[RPBE on r2SCAN geometries] W_i in amorphous W64B20N16, relaxed from the largest voids, mean over sites (remark: the same calculation in r2SCAN missed its lab check; a learned potential made the glass; other atoms move most in some hops; single hops understate the barrier to diffusion): single-hop diffusion barrier, easiest hop = 2.26 eV, saddle-point energy of the lowest-barrier hop relative to bulk W = 2.97 eV
[PBEsol on r2SCAN geometries] Ge_i in amorphous Ta40W35Si25, relaxed from the largest voids, mean over sites (remark: the same calculation in r2SCAN missed its lab check; a learned potential made the glass; the glass settled further at some sites; single hops understate the barrier to diffusion): single-hop diffusion barrier, easiest hop = 1.41 eV
[PBEsol on r2SCAN geometries] Y_i in amorphous Ru37Ta37N26, relaxed from the largest voids, mean over sites (remark: the same calculation in r2SCAN missed its lab check; a learned potential made the glass; some hops end in hardly any well; single hops understate the barrier to diffusion): single-hop diffusion barrier, easiest hop = 2.72 eV, saddle-point energy of the lowest-barrier hop relative to bulk Y = 1.94 eV
[RPBE on r2SCAN geometries] P_i in amorphous Ta75Si25, relaxed from the largest voids, mean over sites (remark: the same calculation in r2SCAN missed its lab check; a learned potential made the glass; a lower path may be missing; other atoms move most in some hops; single hops understate the barrier to diffusion): single-hop diffusion barrier, easiest hop = 1.32 eV, saddle-point energy of the lowest-barrier hop relative to bulk P = 0.35 eV
[RPBE on r2SCAN geometries] Nb_i in amorphous Ta4N, relaxed from the largest voids, mean over sites (remark: the same calculation in r2SCAN missed its lab check; a learned potential made the glass; single hops understate the barrier to diffusion): single-hop diffusion barrier, easiest hop = 2.21 eV, saddle-point energy of the lowest-barrier hop relative to bulk Nb = 2.35 eV
[PBEsol on r2SCAN geometries] W_i in amorphous Ru50Ti50, relaxed from the largest voids, mean over sites (remark: the same calculation in r2SCAN missed its lab check; a learned potential made the glass; single hops understate the barrier to diffusion): single-hop diffusion barrier, easiest hop = 1.09 eV
[DFT-r2SCAN] In_i in amorphous Ni50Ta50, relaxed from the largest voids, mean over sites (remark: this method missed its lab check; a learned potential made the glass; single hops understate the barrier to diffusion): single-hop diffusion barrier, easiest hop = 1.81 eV
[DFT-r2SCAN] an extra In atom in amorphous Ti42Si8N50, relaxed from the largest voids, mean over sites (remark: this method missed its lab check; a learned potential made the glass; single hops understate the barrier to diffusion): single-hop diffusion barrier, easiest hop = 2.36 eV, saddle-point energy of the lowest-barrier hop relative to bulk In = 3.45 eV
[PBEsol on r2SCAN geometries] an extra Zr atom in amorphous Ti47N33O20, relaxed from the largest voids, mean over sites (remark: the same calculation in r2SCAN missed its lab check; a learned potential made the glass; single hops understate the barrier to diffusion): single-hop diffusion barrier, easiest hop = 1.75 eV, saddle-point energy of the lowest-barrier hop relative to bulk Zr = 0.21 eV
[RPBE on r2SCAN geometries] Sb_i in amorphous Ta4N, relaxed from the largest voids, mean over sites (remark: the same calculation in r2SCAN missed its lab check; a learned potential made the glass; the glass settled further at some sites; other atoms move most in some hops; single hops understate the barrier to diffusion): single-hop diffusion barrier, easiest hop = 2.14 eV, saddle-point energy of the lowest-barrier hop relative to bulk Sb = 2.19 eV